Simulation summary

1. In3Te4 [R-3m]: rev-vdW-DF2 density of states within about 0.2 eV of the Fermi level 0.224 states/eV per atom